Calculated properties

## TlFeIrO6 (P312)
r2SCAN+U results
E(VB) − E(VB−1) in the spin channel of the valence-band maximum: 0.09 eV

## Na2CeCO7P (P21/m)
r2SCAN+U results
E(VB) − E(VB−1) in the spin channel of the valence-band maximum: 0.00 eV
absolute energy difference between the majority- and minority-spin VBMs: 1.91 eV

## Gd2Cs2TeS3 (P3m1)
r2SCAN+rVV10 results
E(VB) − E(VB−1) in the spin channel of the valence-band maximum: 0.01 eV

## rubidium cerium zinc selenide RbCeZnSe3 (Cmcm)
r2SCAN+rVV10 results
E(VB) − E(VB−1) in the spin channel of the valence-band maximum: 0.00 eV
absolute energy difference between the majority- and minority-spin VBMs: 1.53 eV